Sc2S (space group P4/nmm), neutral Sc monovacancy (5-fold site), 24 atoms/cell / r2SCAN+D3(BJ) / density of states within about 0.4 eV of the Fermi energy 0.695 states/eV per atom
MnRhCl6 (space group C2), sheet, 1 layer / PBEsol+DMFT / largest screened d-shell local moment in the paramagnetic phase 4.109 μB / largest instantaneous d-electron local moment 4.196 μB